HfNiSi$_2$ in P4/nmm, tetragonal, Co incorporated on the Ni sublattice (CoNi), 1 out of 8 / SevenNet-0 (machine-learned potential) / substitution energy: -0.05 eV